## silicon (Si), complex of a substitutional Sn dopant and the Si self-interstitial (Sn_Si–Si_i), charge +1, spin 1/2, about Cs symmetry, nucleus: Si with 4 Si at 2.35 to 2.36 Å, 4.5 Å from the atom with the most spin, mean of 2 alike
DFT-HSE06 results
remark: this charge is never the stable one; the isotropic part lacks core polarization
smallest-magnitude principal value of the ²⁹Si hyperfine tensor: -63.7 MHz
intermediate-magnitude principal value of the ²⁹Si hyperfine tensor: -64.0 MHz
²⁹Si principal hyperfine coupling constant of largest magnitude: -71.1 MHz

## 4H-silicon carbide, interstitial Co atom (Co_i), 4H polytype, charge +1, spin 1, about C3v symmetry, nucleus: Si with 4 C at 1.87 to 1.88 Å, 3.96 Å from the atom with the most spin, mean of 3 alike
DFT-HSE06 results
remark: the isotropic part lacks core polarization
smallest-magnitude principal value of the ²⁹Si hyperfine tensor: -14.8 MHz
intermediate-magnitude principal value of the ²⁹Si hyperfine tensor: -14.8 MHz
²⁹Si principal hyperfine coupling constant of largest magnitude: -20.3 MHz